Computed values

Crystal; Space group; Method; E_f [eV/atom]
trigonal Ca3 Ga4 S5 Se4; P-3m1; r2SCAN+rVV10; -1.4
IrOsO2Br4; C2/m; optB86b-vdW; -0.4